Calculated properties

We ran GGA-PBEsol on a cesium triiodide(010) slab [Pnma] (10.2 Å film) and found that its surface energy is 0.06 J/m^2.
When a GeSi3C3Sn(11-20) slab [P3m1] (5.0 Å film) is calculated with DFT-LDA, the surface energy is 1.36 J/m^2.
We ran GGA-PBEsol on an ordered W0.6Mo0.4(010) slab [Fmmm] (9.0 Å film) (remark: doubtful: it includes the strain energy of another functional's geometry) and found that its surface energy is 3.55 J/m^2.
We ran DFT-LDA on a fcc ruthenium(001) slab (15.2 Å film) (remark: doubtful: it includes the strain energy of another functional's geometry) and found that its surface energy is 3.54 J/m^2.
We ran PBE+rVV10L on an aluminum nitride(10-10) slab (10.8 Å film) (remark: doubtful: it includes the strain energy of another functional's geometry) and found that its surface energy is 2.34 J/m^2.
We ran GGA-PBEsol on an ordered Hf0.5Ti0.5Si(100) slab [Pmn21] (7.4 Å film) and found that its surface energy is 2.13 J/m^2.
We ran bond-order (force field) on a gallium arsenide(110) slab (16.3 Å film) and found that its surface energy is 1.09 J/m^2. Experimentally, it has a surface energy of 0.73 J/m² (single crystal, (110) face, indentation bend fracture).
We ran GGA-PBEsol on a hexagonal palladium silicide(10-10) slab (5.6 Å film) (remark: doubtful: it includes the strain energy of another functional's geometry) and found that its surface energy is 1.90 J/m^2.
When a NaCuSe(100) slab [P4/nmm] (4.0 Å film) is calculated with r²SCAN, the surface energy is 0.46 J/m^2.
We ran GGA-PBEsol on the (100) surface of TaNbC2 [C2/m] (17.8 Å film) and found that its surface energy is 1.75 J/m^2.
We ran GGA-PBEsol on the (11-20) surface of RuMo [R-3m] (6.9 Å film) (remark: doubtful: it includes the strain energy of another functional's geometry) and found that its surface energy is 3.03 J/m^2.
We ran GGA-PBEsol on a Ga2Ta3(100) slab [P4/mbm] (3.4 Å film) and found that its surface energy is 2.78 J/m^2.